Calculated properties

According to a collision-limit estimate on ωB97M(2)//PBE0-D3(BJ), the gas-phase reaction Zr(NMe2)3(OtBu) → Zr(NMe2)2(OtBu) + NMe2 (remark: not checked against measurements) has a log10 of an upper bound on the high-pressure rate constant in s⁻¹ (200 °C) of -20.7, a log10 of an upper bound on the high-pressure rate constant in s⁻¹ (300 °C) of -13.6 and a log10 of an upper bound on the high-pressure rate constant in s⁻¹ (400 °C) of -8.6.
At the a collision-limit estimate on ωB97M(2)//PBE0-D3(BJ) level, the gas-phase reaction GaMe2Br → GaMeBr + Me (remark: not checked against measurements) shows a log10 of an upper bound on the high-pressure rate constant in s⁻¹ (200 °C) of -16.6, a log10 of an upper bound on the high-pressure rate constant in s⁻¹ (300 °C) of -10.5 and a log10 of an upper bound on the high-pressure rate constant in s⁻¹ (400 °C) of -6.2.
At the a collision-limit estimate on ωB97M-V//PBE0-D3(BJ) level, the gas-phase reaction PCl2(OEt) → PCl2 + OEt (remark: not checked against measurements) shows a log10 of an upper bound on the high-pressure rate constant in s⁻¹ (200 °C) of -20.5, a log10 of an upper bound on the high-pressure rate constant in s⁻¹ (300 °C) of -13.4 and a log10 of an upper bound on the high-pressure rate constant in s⁻¹ (400 °C) of -8.5.
According to a collision-limit estimate on ωB97M(2)//PBE0-D3(BJ), the gas-phase reaction ZnMe(NEt2) → ZnMe + NEt2 (remark: not checked against measurements) has a log10 of an upper bound on the high-pressure rate constant in s⁻¹ (200 °C) of -15.6, a log10 of an upper bound on the high-pressure rate constant in s⁻¹ (300 °C) of -9.6 and a log10 of an upper bound on the high-pressure rate constant in s⁻¹ (400 °C) of -5.4.
According to a collision-limit estimate on ωB97M-V//PBE0-D3(BJ), the gas-phase reaction GeMe3(CF3) → GeMe3 + CF3 (remark: not checked against measurements) has a log10 of an upper bound on the high-pressure rate constant in s⁻¹ (200 °C) of -19.1, a log10 of an upper bound on the high-pressure rate constant in s⁻¹ (300 °C) of -12.4 and a log10 of an upper bound on the high-pressure rate constant in s⁻¹ (400 °C) of -7.7.
According to a collision-limit estimate on CCSD(T)//PBE0-D3(BJ), the gas-phase reaction Sb(SiH3)3 → Sb(SiH3)2 + SiH3 (remark: not checked against measurements) has a log10 of an upper bound on the high-pressure rate constant in s⁻¹ (200 °C) of -8.8, a log10 of an upper bound on the high-pressure rate constant in s⁻¹ (300 °C) of -4.0 and a log10 of an upper bound on the high-pressure rate constant in s⁻¹ (400 °C) of -0.7.
According to a collision-limit estimate on CCSD(T)//PBE0-D3(BJ), the gas-phase reaction Ga(vinyl)3 → Ga(vinyl)2 + vinyl (remark: not checked against measurements) has a log10 of an upper bound on the high-pressure rate constant in s⁻¹ (200 °C) of -20.5, a log10 of an upper bound on the high-pressure rate constant in s⁻¹ (300 °C) of -13.5 and a log10 of an upper bound on the high-pressure rate constant in s⁻¹ (400 °C) of -8.6.
At the a collision-limit estimate on r2SCAN-D4//PBE0-D3(BJ) level, the gas-phase reaction Si(NHEt)(OMe)3 → Si(OMe)3 + NHEt (remark: not checked against measurements) shows a log10 of an upper bound on the high-pressure rate constant in s⁻¹ (200 °C) of -26.4, a log10 of an upper bound on the high-pressure rate constant in s⁻¹ (300 °C) of -18.3 and a log10 of an upper bound on the high-pressure rate constant in s⁻¹ (400 °C) of -12.6.
According to a collision-limit estimate on ωB97M(2)//PBE0-D3(BJ), the gas-phase reaction InPhCl2 → InCl2 + Ph (remark: not checked against measurements) has a log10 of an upper bound on the high-pressure rate constant in s⁻¹ (200 °C) of -14.8, a log10 of an upper bound on the high-pressure rate constant in s⁻¹ (300 °C) of -8.8 and a log10 of an upper bound on the high-pressure rate constant in s⁻¹ (400 °C) of -4.6.
At the a collision-limit estimate on ωB97M(2)//PBE0-D3(BJ) level, the gas-phase reaction Zn(NH2)2 → Zn(NH2) + NH2 (remark: not checked against measurements) shows a log10 of an upper bound on the high-pressure rate constant in s⁻¹ (200 °C) of -22.1, a log10 of an upper bound on the high-pressure rate constant in s⁻¹ (300 °C) of -15.2 and a log10 of an upper bound on the high-pressure rate constant in s⁻¹ (400 °C) of -10.3.
According to a collision-limit estimate on ωB97M(2)//PBE0-D3(BJ), the gas-phase reaction W(PF3)5 → W(PF3)4 + PF3 (remark: not checked against measurements) has a log10 of an upper bound on the high-pressure rate constant in s⁻¹ (200 °C) of -3.7, a log10 of an upper bound on the high-pressure rate constant in s⁻¹ (300 °C) of 0.1 and a log10 of an upper bound on the high-pressure rate constant in s⁻¹ (400 °C) of 2.7.
According to a collision-limit estimate on CCSD(T)//PBE0-D3(BJ), the gas-phase reaction SbF2 → SbF + F (remark: not checked against measurements) has a log10 of an upper bound on the high-pressure rate constant in s⁻¹ (200 °C) of -31.8, a log10 of an upper bound on the high-pressure rate constant in s⁻¹ (300 °C) of -23.4 and a log10 of an upper bound on the high-pressure rate constant in s⁻¹ (400 °C) of -17.6.